rev-vdW-DF2 predicts that atomic I adsorbed on Co/Si-terminated CoSi(100) precovered with 1.9 (EtCp) per nm² (supercell area of 1.56 nm²) has a shortest I-Co distance (adsorbate I, surface Co) of 2.57 angstrom.